r2SCAN meta-GGA run on LaRu₂Si₂ in I4/mmm finished: formation enthalpy = -0.9 eV/atom
r2SCAN+rVV10 run on Ca₂SnSrTe₄ in I4/mmm finished: formation enthalpy = -1.5 eV/atom
r2SCAN+rVV10 run on α-cristobalite SiO2 in P41212 finished: formation enthalpy = -3.0 eV/atom; vs measured: formation enthalpy -909.5 kJ/mol (α-cristobalite, 298 K)
r2SCAN+rVV10 run on Cd₆GeHg₃Li₂Se₈Te₄ in P222 finished: formation enthalpy = -0.6 eV/atom
r2SCAN+rVV10 run on Ba₃OSn in P6₃/mmc finished: formation enthalpy = -1.6 eV/atom
DFT-LDA run on Al₂BeO₄ in Fd-3m finished: formation enthalpy = -3.3 eV/atom; vs measured: Al2BeO4 (Pnma): formation enthalpy -2280 kJ/mol, or -3.376 eV/atom (298 K)
r2SCAN meta-GGA run on Ga₂MgNd in I4₁/amd finished: formation enthalpy = -0.6 eV/atom
r2SCAN meta-GGA run on Y4RhSe3 in Cmmm finished: formation enthalpy = -1.7 eV/atom
r2SCAN meta-GGA run on S₈V₅ in P6₃/mmc finished: formation enthalpy = -1.2 eV/atom
r2SCAN meta-GGA run on Au₃Sb₄Sm₂Y in R-3m finished: formation enthalpy = -0.8 eV/atom
HSEsol run on InMg₈Se₃Te₆ in P1 finished: formation enthalpy = -1.0 eV/atom
r2SCAN meta-GGA run on B1 MgSe finished: formation enthalpy = -1.5 eV/atom; vs measured: formation enthalpy -272.3 kJ/mol (rocksalt, 298 K)
r2SCAN meta-GGA run on GdS₃Si in R-3 finished: formation enthalpy = -1.4 eV/atom
r2SCAN+rVV10 run on NaOH·H₂O in P-1 finished: formation enthalpy = -1.3 eV/atom; vs measured: NaOH(H2O) (Pbca): formation enthalpy -732.7 kJ/mol (298 K)
SCAN run on Hf8Cu5Pb2 in Cmmm finished: formation enthalpy = -0.1 eV/atom
r2SCAN+rVV10 run on BiNa₂S₂ in P-1 finished: formation enthalpy = -0.9 eV/atom
r2SCAN+rVV10 run on Ga₂InOs in P4₂nm finished: formation enthalpy = -0.1 eV/atom
r2SCAN+rVV10 run on O₆Rb₃Sr₂Ta in C2/m finished: formation enthalpy = -2.6 eV/atom
r2SCAN+rVV10 run on Cd2SiO4 in R-3 finished: formation enthalpy = -2.0 eV/atom
r2SCAN meta-GGA run on ZnWN2 in P63/mmc finished: formation enthalpy = -0.4 eV/atom
r2SCAN+rVV10 run on BaBeS₆Si₂ in I4/mcm finished: formation enthalpy = -1.3 eV/atom
r2SCAN meta-GGA run on Ag₁₃N₁₁Ta₁₂ in P-3m1 finished: formation enthalpy = -0.8 eV/atom
r2SCAN+rVV10 run on Cl₆MgZn₂ in P-31m finished: formation enthalpy = -1.7 eV/atom
r2SCAN+rVV10 run on CdAlBS4 in I-4 finished: formation enthalpy = -0.8 eV/atom
r2SCAN meta-GGA run on BiNb₉O₂₅ in I-4 finished: formation enthalpy = -2.7 eV/atom
r2SCAN meta-GGA run on Co₄Fe₃Mn in R-3m finished: formation enthalpy = -0.2 eV/atom
r2SCAN meta-GGA run on Mo₂O₁₁V₂ in Cc finished: formation enthalpy = -2.2 eV/atom
r2SCANh run on Ba₇Na₂S₇Si₂ in P2₁/m finished: formation enthalpy = -1.9 eV/atom
r2SCAN meta-GGA run on Ta4Ni3P4 in Pm finished: formation enthalpy = -0.8 eV/atom
r2SCAN+rVV10 run on Bi₆N₈O₃₂TcTh in Cm finished: formation enthalpy = -0.9 eV/atom
r2SCAN+rVV10 run on GeLaNO₂ in C2/c finished: formation enthalpy = -2.2 eV/atom
r2SCAN meta-GGA run on Be₂Co in Cmmm finished: formation enthalpy = -0.2 eV/atom